DFT results

Crystal; System; Method; Remark; Chemical shift ΔE_b of the C 1s core level relative to C with 3 H and one Ga as bonded neighbours in an isolated Ga(CH3)3 molecule [eV]; ΔE_i of the C 1s level w.r.t. C bonded to 3 H and Ga in gaseous GaMe3 [eV]; ΔE_FS for C 1s relative to C bonded to 3 H and Ga in gaseous GaMe3 [eV]
α-cristobalite SiO2(101) surface with 4.9 OCH3 groups per nm²; "C atom (in CH3; bonded to 3 H, and to C of the surface) of reacted GaMe3 (split into C2H6Ga (on O) and C2H6 (with CH3 from the slab, with no bond to the surface)), surface coverage 0.61 nm⁻²"; r²SCAN ΔSCF on r²SCAN+rVV10 geometries; "not checked against measurements; other products may be lower"; -0.20; 0.04; -0.24